Calculated properties

* double perovskite Cs2AgAsCl6: r2SCAN with spin-orbit coupling r2SCAN+SOC band gap 1.49 eV
* MnSnO4 in I41md: r2SCAN+U max. AM spin splitting 0.16 eV, mean altermagnetic spin-splitting energy ⟨ΔE⟩ 0.037 eV, E(lowest non-altermagnetic order) − E(lowest altermagnetic order) 0.0 meV per magnetic atom
* hexagonal KNa2Cu3Te3 in P63/mmc, #194: r2SCAN+rVV10 ρ_calc 4.91 g/cc, formation energy ΔEcp relative to the most competing phases 28 meV per atom, cohesive energy Ec 3.18 eV atom⁻¹
* hexagonal Y2Tl in P63/mmc, #194: DFT (r2SCAN) net spin moment 0.3 μ_B/atom
* tetragonal Au2IBr in I41md, #109: r2SCAN+rVV10 ρ_calc 8.14 g/cc, cohesive energy Ec 2.67 eV atom⁻¹
* orthorhombic NbI2Cl2 in Immm, #71: rev-vdW-DF2 ΔHf -1.0 eV atom⁻¹
* Cu2SO4 in Fddd: hybrid DFT (HSE06) theoretical bandgap 3.0 eV
* monoclinic K4Sc3Ti2S10 in C2/m, #12: DFT (PBEsol) (remark: the magnetic order is undecided) net spin moment 0.1 μ_B/atom
* rhombohedral K2NiH7 in R-3m, #166: DFT (PBE) theoretical direct gap Eg^dir 3.47 eV
* tetragonal MgB2O4 in I-4, #82: DFT (r2SCAN) cell volume per atom 8 A^3/atom
* monoclinic Cu3Hg2S2Cl3 in C2/m, #12, gap: HSE06, wavelength: 589, thickness: 500: an independent-particle absorption spectrum (r2SCAN+rVV10, shifted to HSE06's gap) theoretical optical absorption edge minus bandgap 0.16 eV, spread in the absorption edge across light polarizations 0.62 eV, absorption coefficient at 589 nm 2.95 per μm, theoretical maximum solar cell efficiency for a film 500 nm thick 20.8 %, 589 nm refractive index 2.66, Δn at 589 nm 0.449
* rhombohedral HfV2H5 in R3, #146: DFT (r2SCAN) net spin moment 0.0 μ_B/atom